DFT results

Tb2NiMnO6 (P21/c) by r2SCAN+U => bulk modulus 196 GPa
Na4CuO3 (Cc) by r2SCAN+U (remark: the magnetic order is undecided) => largest atomic moment 0.59 μB, magnetisation 0.10 T, lead of parallel spins over the best other order 0.0 meV per magnetic atom